r2SCAN predicts that Sr$_{2}$HfSnO$_{6}$ in Fm$\bar{3}$m (at 10 GPa) has a calculated bandgap of 5.45 eV.
r2SCAN gives Sr3Al3Ge2TaO14 in P321 (on the lattice of Sr3Ga3Ge2TaO14) a calculated minimum direct band gap of 4.703 eV.
SOGGA gives Ni2AuAl4 in R-3m a density of states within about 0.2 eV of the Fermi energy of 0.443 states/eV per atom.
PBEsol gives Co$_{4}$Pd in I4/mmm an atomic volume of 11.4 A^3/atom.
PBEsol predicts that Ti$_{3}$NiS$_{6}$ in R$\bar{3}$ (+3% uniaxial strain along [1-100]) has a density of states within about 0.2 eV of the Fermi energy of 0.368 states/eV per atom, a strain energy of 6.411 meV atom⁻¹ and a σ (uniaxial, tension positive) of 4.356 GPa.
HSE06 predicts that GdAu2Si2 in P4/nmm has a calculated bandgap of 0.00 eV.
HSE06 gives ordered PbHgS$_{1.5}$Te$_{0.5}$ in Pmmm (on the lattice of Cd2Hg2S3Te) a density of states within about 0.2 eV of the Fermi energy of 0.148 states/eV per atom.
HSE06 predicts that TiSb$_{3}$P in Pm (+3% uniaxial strain along [010], other dimensions held) has a density of states within about 0.2 eV of the Fermi energy of 0.477 states/eV per atom and a σ (uniaxial, tension positive) of 2.570 GPa.
SG4 gives Mg3Cd2ZnSe6 in P3m1 a Debye temperature from elastic wave velocities of 206.0 K.
HSE03 predicts that VZr$_{3}$Se$_{5}$Te$_{3}$ in P3m1 (on the lattice of VPt3Se5Te3) has a largest atomic spin magnetic moment of 1.931 μB.
rVV10 gives C6H18Cr2N12 in R-3 (-1.6% uniaxial strain along [1-100]) (remark: doubtful) a direction-averaged hole mass m$_{h}$ (harmonic mean) of 7.244 m0.
HSE06 gives Ca$_{2}$WTiO$_{6}$ in C2/m a lowest q = 0 optical phonon frequency ν$_{opt}$ (minus sign if imaginary) of 82.98 cm⁻¹.